Calculated properties

With r²SCAN, we obtain for In3GaScAlN6 (Cm) a formation energy referenced to the Cm phases of In3GaAl2N6 and In3GaSc2N6 of 16.23 meV per atom.